## CsY21Ni14Si14Cl14 in No. 147
r²SCAN+rVV10 results
shear modulus: 14 GPa
Young's modulus: 34 GPa

## Cd(SH)Cl in No. 186
r²SCAN+rVV10 results
electrons' distance to the next band at their edge: 1.45 eV
holes' least distance to the next band, among the states near their edge: 0.00 eV
hole mass in the lightest direction: 1.51 mₑ
hole mass in the heaviest direction: 9.46 mₑ
distance from the holes' edge to the other spin's: 0.00 eV
holes' distance to the next band at their edge: 0.00 eV